DFT results

C9H7P3 (P-1, no. 2) ((001) biaxial strain, ε = +1%) was studied in DD-RSH-CAM, where its calculated band gap equals 2.8 eV.
C14H12Ag2F6N4O4 (P-1, no. 2) was studied in optPBE-vdW (remark: doubtful: it includes the strain energy of another functional's geometry), where its formation energy equals -0.6 eV per atom.
Within PET-OMat-S (machine-learned potential), SrAuBiSe3 (P21/m) (remark: without LO-TO splitting) is found to have a highest zone-center phonon frequency of 174 cm⁻¹.
C22H24S2 (P-1) (at 1.5 GPa) was studied in r²SCAN+D3(BJ) (remark: doubtful), where its mean electron effective mass equals 4.53 electron masses.
HgSn2Se3 (I4/mmm, no. 139) was studied in PET-OMat-S (machine-learned potential), where its volume equals 27 Å³ per atom.
Within r2SCAN meta-GGA, ZrTaFe3Co (R3m, no. 160) (remark: doubtful) is found to have a density of states within about 0.4 eV of the Fermi level of 0.788 states/eV per atom and a largest spin moment on one atom of 2.228 μB.
TiCuAgF8 (P3m1, no. 156) (at p = 12 GPa) was studied in BEEF-vdW (remark: doubtful), where its density of states within about 0.4 eV of the Fermi level equals 0.519 states/eV per atom and its largest spin moment on one atom equals 0.248 μB.
Within HSE06 hybrid DFT, lithium trisilicate (Pbcm, no. 57) is found to have a longest distance from O to its first shell of neighbours of 1.657 Å.
RhNi3Cu3Al (R3m, no. 160) was studied in PET-OMat-S (machine-learned potential), where its lowest optical phonon at the zone centre (negative if imaginary) equals 93.41 cm⁻¹.
ZnZr4In5 (P4/mmm, no. 123) was studied in r²SCAN+SOC, where its formation energy equals -0.3 eV per atom.
Within SevenNet-l3i5 (machine-learned potential), V2Ni7 (C2/m, no. 12) is found to have a bulk modulus of 206 GPa.
Within r2SCAN meta-GGA, CSi5 (R32, no. 155) ((0001) biaxial strain, ε = +1%) is found to have a volume of 17 Å³ per atom.
Within r2SCAN meta-GGA, ordered Sc0.125Al0.75Ga0.125N (P3m1, no. 156) is found to have an elastic constant C33 of 358.4 GPa, an elastic constant C44 of 68.72 GPa, a Poisson's ratio (Hill average) of 0.290, a longitudinal speed of sound in a polycrystal of 9.452 km/s, a transverse speed of sound in a polycrystal of 5.142 km/s and an elastic Debye temperature of 767.9 K.
ZnPb4S3Se2 (I4/mmm) was studied in HSE06 hybrid DFT, where its density equals 7.050 g/cm³, its mean distance to the nearest neighbour equals 2.624 Å, its lattice constant a equals 4.270 Å, its lattice constant c equals 29.67 Å and its mean distance from the Zn site to its 2 nearest neighbours equals 2.316 Å.
Hf2V2CN3 (Cmmm) was studied in PET-OMat-S (machine-learned potential), where its shear modulus (Hill average) equals 150.8 GPa, its Young's modulus (Hill average) equals 375.0 GPa, its Poisson's ratio (Hill average) equals 0.243, its longitudinal speed of sound in a polycrystal equals 6.666 km/s, its transverse speed of sound in a polycrystal equals 3.884 km/s and its elastic Debye temperature equals 583.1 K.
Within r2SCAN meta-GGA, Mg2Cd3AuCu2 (C222, no. 21) is found to have a density of 8.541 g/cm³, a mean distance to the nearest neighbour of 2.844 Å, a lattice constant a of 5.875 Å, a lattice constant b of 8.040 Å, a lattice constant c of 5.844 Å and a mean distance from the Au site to its 12 nearest neighbours of 2.889 Å.